Computed values

- MgZnO2 in C2/c: DFT-PBEsol minimum optical phonon frequency ω_min at the Γ point (imaginary modes negative) -122.6 cm⁻¹
- K2SrSnTe4 in I-42m: HSE12s minimum optical phonon frequency ω_min at the Γ point (imaginary modes negative) 49.06 cm⁻¹
- AlIn2P2As in I-4m2, -1.6% biaxial strain in the (001) plane: GFN1-xTB (tight binding) minimum optical phonon frequency ω_min at the Γ point (imaginary modes negative) 28.92 cm⁻¹
- Co4NiPtGa6 in I4/mmm, at 5 GPa: DFT-r2SCAN minimum optical phonon frequency ω_min at the Γ point (imaginary modes negative) 67.57 cm⁻¹
- Al4In2N3P3 in P3m1: DFT-r2SCAN minimum optical phonon frequency ω_min at the Γ point (imaginary modes negative) 54.24 cm⁻¹
- AgCu2I4 (silver copper iodide) in P-42m, +1.2% biaxial strain in the (001) plane: DFT-PBEsol minimum optical phonon frequency ω_min at the Γ point (imaginary modes negative) 44.62 cm⁻¹
- TaTiCN in R-3m: DFT-PBEsol minimum optical phonon frequency ω_min at the Γ point (imaginary modes negative) 119.0 cm⁻¹, phonon-limited in-plane resistivity ρab at 300 K 16.36 micro-ohm cm, ρc (phonon-limited, 300 K) 35.44 micro-ohm cm, e-ph coupling constant 0.601, electron mean free path (EMFP) at 300 K 5.208 nm
- Ag2CdSnSe2Te2 in Fmm2: DFT-r2SCAN minimum optical phonon frequency ω_min at the Γ point (imaginary modes negative) 24.51 cm⁻¹, mean κ_lat (T = 300 K) 0.986 W/m-K, isotopically pure lattice thermal conductivity κ_pure at 300 K, averaged over x, y and z 0.990 W/m-K
- Hf3Te2 (hafnium telluride) in I4/mmm, +1.5% biaxial strain in the (001) plane: r2SCAN+D3(BJ) minimum optical phonon frequency ω_min at the Γ point (imaginary modes negative) 57.77 cm⁻¹
- Na2SiGeH6 in Pm: DFT-r2SCAN minimum optical phonon frequency ω_min at the Γ point (imaginary modes negative) 62.21 cm⁻¹, one-third of the trace of the high-frequency dielectric tensor 3.903, mean long-wavelength refractive index 1.976
- intermetallic WRh in Pmma, +1.2% biaxial strain in the (010) plane: DFT-HSE06 minimum optical phonon frequency ω_min at the Γ point (imaginary modes negative) 38.61 cm⁻¹
- CdHgSeTe in Pm, +1.6% uniaxial strain along [001], other dimensions held: DFT-PBEsol minimum optical phonon frequency ω_min at the Γ point (imaginary modes negative) 22.81 cm⁻¹